First-principles data

Calculations on a neutral nitrogen-site vacancy (site 1 of 6) in ordered Hf0.5Zr0.5N (space group Pm, No. 6) (24-atom supercell, referenced to the pure elements) with DFT-LDA (remark: doubtful: it includes the strain energy of another functional's geometry) yield an E_form of 4.6 eV.
With r2SCAN meta-GGA, we obtain for ordered Sn0.375Si0.625 (space group Cm, No. 8) a formation energy from the elements of 0.2 eV per atom.